First-principles data

low-density amorphous InGaZnO₄ (4.75 g/cm³), In atom (bonded to 5 O; 3.67 Å from the defect) at interstitial H (charge -1; as a hydroxyl; nearest metals Zn at 2.5 Å, In at 2.9 Å, Ga at 3.3 Å, Ga at 3.4 Å and Zn at 3.6 Å); LAK on r2SCAN geometries (remark: such values missed their lab check, which had only other elements; a learned potential made the glass; it may ionize in a larger cell; metals trap two of the electrons, and in HSE06 such forms are almost never as stable as charge +1); quadrupole coupling C_Q of ¹¹⁵In 305 MHz
perovskite SrHfO₃ supercell of 8 formula units with 1 Hf replaced by Al and 1 H added interstitially, most favorable arrangement found, cell and ions relaxed, space group P1, pseudo-cubic axes with a ≤ b ≤ c, monodomain fixed-strain response at 0 K; DFT (LDA) (remark: the same calculation in r2SCAN+rVV10 missed its lab check; the cell is polar, so this may be a frozen ferroelectric's response); mean static permittivity 31.5; static permittivity along a 29.5; static permittivity along b 31.6; static permittivity along c 33.4
pristine p(2×2)-reconstructed Ge(100) with buckled dimers, surface Ge atom (bonded to 3 Ge, and to F of the adsorbate; 0.6 Å below the adsorbate-free surface's top heavy atom) beside reacted XeF2 (split into Xe (with no bond to the surface) and 2 × F (on Ge)), adsorbate coverage of 0.78 per nm²; HSE06 ΔSCF on r2SCAN+rVV10 geometries (remark: its lab check passed, but had no case like this; a 3p hole stands in for the 3d one; other products may be lower); core-level Ge 3d5/2 binding energy (from the vacuum level of the adsorbate-free surface, calibrated to one measured line) 34.59 eV; core-level Ge 3d5/2 binding-energy shift (relative to the substrate's own line) 0.77 eV
the reaction NH2N* → NH2* + N* on Rh(211); harmonic transition-state theory on RPBE//rev-vdW-DF2; log10 of the forward rate constant in s⁻¹ (200 °C) 6.0; log10 of the forward rate constant in s⁻¹ (300 °C) 7.1; log10 of the forward rate constant in s⁻¹ (400 °C) 7.8; log10 of the backward rate constant in s⁻¹ (300 °C, per site at unit coverages) -6.1
heavily In-doped Si₃Ge (P-4m2) with 2.08% substitution on the Si sublattice (7.5×10²⁰ cm⁻³), ordered alloy, periodic array of neutral dopants, site beside 2 Si and 2 Ge, at the undoped r2SCAN lattice, site symmetry mm2, no spin-orbit coupling; LAK on r2SCAN geometries (remark: the same calculation in HSE06 missed its lab check; another form is close in energy, and other methods may prefer it); optical effective mass (undoped host with as many holes in rigid bands) 0.359 m_e; unscreened plasma energy (undoped host with as many holes in rigid bands) 1.70 eV
the reaction COOH* → CO2* + H* on Si-terminated CoSi2(111); harmonic transition-state theory on r2SCAN+rVV10//rev-vdW-DF2 (remark: the same calculation in rev-vdW-DF2 missed its lab check on barriers); log10 of the forward rate constant in s⁻¹ (200 °C) 2.8; log10 of the forward rate constant in s⁻¹ (300 °C) 4.6; log10 of the forward rate constant in s⁻¹ (400 °C) 5.9; log10 of the backward rate constant in s⁻¹ (300 °C, per site at unit coverages) 0.3
tetragonal tungsten silicide (WSi₂) (I4/mmm), vacancy-assisted Ag migration, Si-site substitutional–vacancy pair, vacancy also on the Si site; RPBE on r2SCAN geometries (remark: not checked against measurements; may not be converged with the cell's size); solute-vacancy binding energy (positive if they attract) -0.23 eV
the aqueous cleavage of the Ga-O bond of Ga(OH)2(H2O)-OZn(OH)(H2O)2 (a cluster model of an oxide of In, Ga, Zn or Sn, such as IGZO or ITO) by HCl, 3 further explicit waters, etchant at 1 mol/L, its parts already together, a path on which the metal first binds the new group; PBE0-D3(BJ)/SMD//B3LYP-D4 (remark: this method missed its lab check; the change with temperature is unreliable; the metal has fewer neighbors than in many solids, so may react far more easily than its film; the metal may hold too few waters; ωB97M-V's barriers on metals are below measured ones; forms with a further bridge, which can be much lower, were left out); log10 of the Eyring rate per bond in s⁻¹ (80 °C, 1 mol/L of preassociated etchant) 6.7